Computed values

| formula | symmetry | system | functional | remark | result |
|---|---|---|---|---|---|
| Ti3Ru2Ir | P4/mmm | - | DFT (PBEsol) | - | density of states N(E) averaged over approximately EF ± 0.2 eV 0.602 states/eV per atom; VRH shear modulus G 91.34 GPa; E_Hill 242.8 GPa; elastic constant C11 330.9 GPa; elastic constant C12 204.0 GPa; elastic constant C13 165.2 GPa |
| V2Ni2PtPd | #25 | -1.5% biaxial strain in the (100) plane | r2SCAN meta-GGA | - | first-shell Pd bond distance (max.) 2.707 Å; ε⊥ (normal to the (100) plane) 1.538 % |
| Pb4Zr3O10 | #139 | - | DFT (PBEsol) | - | atomic volume 15 A^3/atom |
| BaCu2S2 | #164 | - | HSE06 hybrid DFT | - | ρ_calc 5.323 g/cm3; average nearest-neighbor distance ⟨dNN⟩ 2.531 Å; unit-cell parameter a 4.094 Å; cell parameter along the c axis 7.061 Å; average distance from the Ba site to its 6 nearest neighbors 3.094 Å |
| Mg2SnZnO4 | #25 | - | r2SCAN+rVV10 | - | hole effective mass (harmonic mean over directions) 0.870 m0; VRH shear modulus G 57.41 GPa; E_Hill 148.9 GPa; Poisson's ratio (Voigt–Reuss–Hill average) 0.297; polycrystalline longitudinal sound velocity 6.157 km s⁻¹ |
| Hf2TaSe3Te3 | #156 | -4.5% biaxial strain in the (0001) plane, other dimensions held | rVV10 | doubtful | density of states N(E) averaged over approximately EF ± 0.2 eV 0.474 states/eV per atom |
| Pb4S2SeTe | #160 | - | HSE06 hybrid DFT | doubtful | CBM effective mass 0.15 m0 |
| Sr3V2O6 | #139 | - | HSE06 hybrid DFT | doubtful | calculated E_gap 0.8 eV |